| Compound | System | Functional | Remark | Result |
|---|---|---|---|---|
| adsorbed Al(CH₃)₃ on Al-terminated RuAl(100) carrying 13.0 pre-adsorbed F per nm² | slab cell with a surface area of 1.07 nm² | rev-vdW-DF2 | the surface itself rearranges; the layer rearranges into a higher form than its reference, and a lower one may exist | minimum adsorbate–surface C–Al distance 2.05 Å; maximum Al-C bond length within the adsorbate 2.52 Å |
| CH₂CHCH adsorbed on η2-CuAl(001) terminated by Al and Cu (axes b < c < a) | - | rev-vdW-DF2 | - | minimum adsorbate–surface C–Al distance 2.02 Å; C-H bond length of the adsorbed species 1.10 Å; max. C-C bond length (adsorbate) 1.44 Å |
| CH3C(CH2)CH3 adsorbed on Al/Cu-terminated θ-CuAl2(101) | - | rev-vdW-DF2 | - | minimum adsorbate–surface C–Al distance 2.53 Å; max. C-C bond length (adsorbate) 1.49 Å |